DFT results

At the r2SCAN on HSE06 geometries level, Ca on Al's site next to Ge on Al's site in α-Al2O3 (R-3c) (charge +2, spin 1, about C1 symmetry, nucleus: O with 4 Al at 1.87 to 2.19 Å and 1 O at 2.14 Å, with the most spin) shows an e²qQ/h for ¹⁷O of -7.90 MHz and a site spin magnetisation (Voronoi-cell integration) of 0.475 electrons.